r2SCAN meta-GGA gives boron-doped wurtzite GaN (16.7% of cation sites) ((0001) growth plane, +2% biaxial strain, disorder represented by a single quasi-random Ga40B8N48 supercell) (remark: not checked against measurements) a static permittivity perpendicular to c (at fixed strain) of 10.79 and a static permittivity along c (at fixed strain) of 11.12.
DFT (PBEsol) predicts that wurtzite AlN with Ca on 16.7% of the cation sites and Ti on 16.7% of the cation sites ((0001) film at -1% biaxial strain, one quasi-random Al32Ca8Ti8N48 cell) (remark: not checked against measurements) has a static permittivity perpendicular to c (at fixed strain) of 10.71 and a static permittivity along c (at fixed strain) of 13.26.
DFT-LDA gives wurtzite GaN with Be on 12.5% of the cation sites and Ti on 12.5% of the cation sites (stress-free, one quasi-random Ga36Be6Ti6N48 cell) (remark: not checked against measurements) a static permittivity perpendicular to c (at fixed strain) of 11.19 and a static permittivity along c (at fixed strain) of 13.60.
DFT (PBEsol) gives wurtzite-type Al0.67Sc0.33N doped with silicon on 4.17% of the cation sites and carbon on 4.17% of the anion sites (0 GPa, Al30Sc16Si2C2N46 quasirandom supercell, single configuration) a static permittivity perpendicular to c (at fixed strain) of 10.29 and a static permittivity along c (at fixed strain) of 14.81.